Calculated properties

* KCrP2S7 (C2): r2SCAN+SOC orbital moments (spins along [1 0 0.77], Cr) -0.017 μB, orbital moments (spins along b, Cr) -0.017 μB
* FeC4PH12Br4 (F-43m): r2SCAN+SOC orbital moments (spins along c, Fe) 0.063 μB, orbital moments (spins along c, Br) 0.015 μB, orbital moments (spins along a, Fe) 0.063 μB, orbital moments (spins along a, Br) 0.015 μB
* V3CrCo12 (P4/mmm): r2SCAN+SOC orbital moments (spins along c, Cr) -0.001 μB
* Sc4FePt3 (P4/mmm): r2SCAN+SOC orbital moments (spins along c, Fe) 0.063 μB, orbital moments (spins along [110], Fe) 0.062 μB
* Mn3PSe8 (R-3m): r2SCAN+SOC orbital moments (spins along c, Mn) 0.031 μB, orbital moments (spins along a, Mn) 0.028 μB
* ZrCo5Ga7 (Imm2): r2SCAN+SOC orbital moments (spins along b, Zr) 0.009 μB, orbital moments (spins along c, Zr) 0.009 μB
* CoNi2PdN (P4/mmm): r2SCAN+SOC orbital moments (spins along a, Pd) 0.028 μB
* MoCrRuPt (Pmmm): r2SCAN+SOC orbital moments (spins along a, Ru) 0.014 μB, orbital moments (spins along a, Pt) 0.011 μB
* MnSb2F8 (C2/m): r2SCAN+SOC orbital moments (spins along [1 0.79 0.37], Mn) 0.002 μB, orbital moments (spins along [−0.13 0.39 1], Mn) 0.002 μB
* Co2Ni9Ir (P4/mmm): r2SCAN+SOC orbital moments (spins along c, Ir) 0.151 μB, orbital moments (spins along a, Ir) 0.175 μB
* NiPd4Pt (C2/m): r2SCAN+SOC orbital moments (spins along [203], Ni) 0.050 μB, orbital moments (spins along b, Ni) 0.048 μB
* FeAu2 (C2/m): r2SCAN+SOC orbital moments (spins along [0.98 0 1], Fe) 0.044 μB, orbital moments (spins along [−0.47 0 1], Fe) 0.009 μB
* FeCo3 (Pnma): r2SCAN+SOC orbital moments (spins along c, Fe) 0.062 μB, orbital moments (spins along b, Fe) 0.063 μB
* Cr2FeIr (Immm): r2SCAN+SOC orbital moments (spins along a, Cr) 0.016 μB, orbital moments (spins along a, Ir) 0.062 μB, orbital moments (spins along b, Ir) 0.030 μB
* Mn2Pd3 (I4/mmm): r2SCAN+SOC orbital moments (spins along c, Mn) 0.013 μB, orbital moments (spins along [110], Mn) 0.013 μB
* CoNi4Ru (C2/m): r2SCAN+SOC orbital moments (spins along [0.22 0 1], Ru) 0.036 μB, orbital moments (spins along b, Ru) 0.050 μB